DFT results

Rh3CuPd2 (P-62m) / revPBE (remark: doubtful: it includes the strain energy of another functional's geometry) / ΔH_mix relative to RhCu (P-6m2) and RhPd (P-6m2) -7.084 meV per atom